DFT (r2SCAN) gives NiFe2AsTe2 in Cmcm a density of 6.89 g/cm³, an energy above competing phases of 101 meV/atom, a cohesive energy of 3.65 eV/atom and a states at Fermi level of 0.53 per eV per atom.
r²SCAN+rVV10, against HSE06's band edges gives hydrogen in an interstitial position in MgAl2GeSb4 in I-42m a defect's donor level, below the conduction-band bottom of 0.53 eV, a defect's acceptor level, above the valence-band top of 0.56 eV, a defect's deepest level, from the nearer band edge of 0.53 eV and a formation energy of interstitial H⁺ at the valence-band top of 1.17 eV.